First-principles data

K5AuAs2 (space group P63/mmc)
functional: r²SCAN+rVV10
valence-band hole effective mass within the ab plane: 2.5 m₀
m_h* (∥ c): 11 m₀